Simulation summary

Within HSE06 hybrid DFT, an O vacancy near the interface of SiO2 on Si3N4 (model 2) (0.6 Å into the amorphous SiO2 from interface 1, at a site bonded to 2 Si) (remark: one site in one model; a metastable level; this method missed its lab check; includes rebonding) is found to have a vertical level above valence band of amorphous Si3N4 (charge +1 to 0) of 3.81 eV, a relaxation energy after the vertical transition (charge +1 to 0) of 3.17 eV and a mass-weighted displacement ΔQ between the charge states (+1/0) of 11.5 amu^½ Å.